DFT results

Compound & System & Method & Remark & 0 K thermochemical threshold energy [eV] \\
\hline
gas-phase dissociative ionization e⁻ + acnac → CH3C(O)CHC(CH3)NCH2 + H⁺ + 2 e⁻ & parent molecule: the neutral radical of the 4-methylamino-3-penten-2-onato ligand & ωB97M-V//ωB97X-D3(BJ) & not checked against measurements & 15.38 \\
gas-phase dissociative ionization e⁻ + Ti(OMe) → Ti + OCH3⁺ (rearranged) + 2 e⁻ & - & B2GP-PLYP-D3(BJ)//ωB97X-D3(BJ) & not checked against measurements; a ground state's spin is unsure & 11.02 \\
the gas-phase dissociative ionization e⁻ + YOCl → YCl⁺ + O + 2 e⁻ & - & ωB97M-V//ωB97X-D3(BJ) & not checked against measurements & 13.09 \\
the gas-phase dissociative ionization e⁻ + In(PH3) → In + PH3⁺ + 2 e⁻ & - & ωB97M-V//ωB97X-D3(BJ) & not checked against measurements & 9.86 \\
the gas-phase dissociative electron attachment e⁻ + SnMe2(OMe)2 → SnMe(OMe)2⁻ + CH3 & - & B2GP-PLYP-D3(BJ)//ωB97X-D3(BJ) & not checked against measurements & 0.41 \\
ion-pair production in the gas phase (e + BOI → BI⁺ + O⁻ + e) & - & B2GP-PLYP-D3(BJ)//ωB97X-D3(BJ) & not checked against measurements & 16.25 \\
IrH(PF$_3$)$_3$⁻ formation through loss of neutral PF$_3$ in DEA to gaseous IrH(PF$_3$)$_4$ & - & ωB97M-V//ωB97X-D3(BJ) & not checked against measurements & -0.29 \\
gas-phase EI fragmentation RuO$_4$ + e⁻ → [RuO$_3$]⁺ + O + 2e⁻ & - & B2GP-PLYP-D3(BJ)//ωB97X-D3(BJ) & not checked against measurements; the double hybrid and the other functionals disagree; spin-contaminated & 17.36 \\
gas-phase dissociative electron attachment e⁻ + GaH(NMe2) → Ga(NMe2) + H⁻ & - & CCSD(T)//ωB97X-D3(BJ) & not checked against measurements & 0.58 \\
gas-phase dissociative ionization e⁻ + SnH2Ph → SnHPh⁺ + H + 2 e⁻ & - & PBE0-D3(BJ)//ωB97X-D3(BJ) & not checked against measurements & 9.64 \\
gas-phase EI fragmentation WF$_2$Cl$_2$ + e⁻ → [WFCl$_2$]⁺ + F + 2e⁻ & - & ωB97M-V//ωB97X-D3(BJ) & not checked against measurements; a ground state's spin is unsure & 13.37 \\
the gas-phase dissociative electron attachment e⁻ + InH(NMe3) → InH⁻ + NMe3 & - & r2SCAN-D4//ωB97X-D3(BJ) & not checked against measurements & 0.12 \\